Computed values

Compound, Case, Functional, Remark, Result
baddeleyite-type hafnium oxide, "Mo interstitial (Mo_i), total spin moment of 1 μB in the -1 charge state and 0 μB in the -2 charge state", r2SCAN meta-GGA, "the carrier changes its orbital on the way; such barriers missed their lab check, and real ones can be far lower", "classical e⁻ capture barrier (CCD curve crossing, q_initial = -1) 0.20 eV; Marcus barrier height for electron trapping at the defect with charge -1 0.14 eV"
H interstitial near the HfO2–Si(001) interface, "0.6 Å into the Si from interface 1, the upper (001) face of Si against HfO2, bonded to 1 O at charge +1, bonded to 1 Hf + 1 Si at charge -1, Fermi level at the VBM of Si, against H2 molecules", r2SCAN meta-GGA, one site in one model; not checked against measurements, "formation energy, charge state 0 1.16 eV; formation energy, charge state -1 1.41 eV"
Si(111) covered by 1 ML H (one per top Si atom), "etch step (*Si)SiCl3 + Cl2(g) → *SiCl + SiCl4(g) (Cl2 breaking the last Si-Si back bond; once the site has reacted with 2 HCl), in-plane supercell area: 1.15 nm2", RPBE//r2SCAN+rVV10, not checked against measurements, reaction energy ΔE = E(separated products) − E(separated reactants) -3.72 eV
decomposition of chemisorbed or physisorbed SiClF3 to surface-bound SiClF2 and F on Co/Si-terminated CoSi(100), -, RPBE//rev-vdW-DF2, "only an estimate, as no saddle converged; the reactant is unbound in this method, so this means little", reaction barrier measured from the adsorbed reactant 0.88 eV
H2SO4-promoted Si–N hydrolysis of the silicon nitride model cluster Si(NH2)3-NHSiH3 in water, "with 3 extra water molecules treated explicitly, 1 mol L⁻¹ preassembled etchant, via an associative pathway", r2SCAN-D4/SMD//B3LYP-D4, this method missed its lab check, "ΔG‡ of TS4 measured from the separated reactants (Si–O bond-forming step, 25 °C) -69.0 kJ mol⁻¹; free energy of the adduct INT4 relative to the isolated reactants at 25 °C -104.2 kJ mol⁻¹; G_rel of the 5th intermediate (adduct, T = 25 °C, referenced to separated reactants) -114.7 kJ mol⁻¹; free energy of the sixth intermediate, an adduct, with respect to the isolated reactants at 25 °C -135.1 kJ mol⁻¹; Gibbs energy of the seventh transition state relative to the separated reactants (Si-N breaks, 25 °C) -107.1 kJ/mol; ΔG of the product complex vs. separated reactants (25 °C) -135.9 kJ mol⁻¹"
solid W(C5H5)(CF3)(CO)3 (CF3 has SMILES F[C-](F)F), "molecular crystal, space group P1, 1 formula unit per primitive cell, hypothetical packing copied from the Mo analogue", r2SCAN-D4//rev-vdW-DF2, the same calculation in rev-vdW-DF2 missed its lab check on differences between like compounds, static sublimation energy without vibrational contributions 94.7 kJ mol⁻¹; heat of sublimation at 298 K 89.7 kJ mol⁻¹; ΔE_disp (D4 part of the static sublimation energy) 48.5 kJ mol⁻¹
Cl substituting for Al at the NiAl(110)/Ta-terminated WC-type TaN(0001) coincidence interface, "one solute per 1.51 nm² of interface, lattice-matched at 13:20 surface cells with a 16.1° twist, mismatch strain of 1.5% and -0.6% taken up by TaN", r2SCAN meta-GGA, "not checked against measurements; an idealized interface, with no sites tried inside the TaN; the solute relaxes over 1 Å off that site", "solute binding energy at the most stable site relative to a substitutional site in bulk NiAl, negative if bound -1.90 eV"
bare (0001) face of ruthenium, "triisobutylaluminium adsorbed, 1.57 nm² slab cell, gas phase at 10 Pa", transition-state theory on r2SCAN+rVV10, -, "log10 of the equilibrium site occupancy (fraction of sites) by the intact molecule at 250 °C, neglecting reactions 0.0"